Simulation summary

rev-vdW-DF2 gives the reaction BI3* → BI2* + I* on Mo(110) precovered with 23.2 B per nm² (1.12 nm² cell) (remark: this method missed its lab check on clean surfaces' barriers) a reverse barrier height, E_b,rev, from products at infinite separation on the surface of 0.72 eV and an E_TS relative to the gas-phase reactant of -1.68 eV.
r2SCAN+rVV10//rev-vdW-DF2 gives CO₂(ads) → CO(ads) + O(ads) on Rh(211) at an O precoverage of 15.0 nm⁻² (slab cell with a surface area of 1.07 nm²) (remark: the same calculation in rev-vdW-DF2 missed its lab check on clean surfaces' barriers; an adsorbed state may be short-lived; the barrier may be too high, as the path starts above the reactants' lowest state; the layer rearranges into a higher form than its reference, and a lower one may exist; the search may have missed a lower arrangement of the layer; the slab's lower magnetic state isn't used) a reverse barrier height, E_b,rev, from products at infinite separation on the surface of 0.59 eV.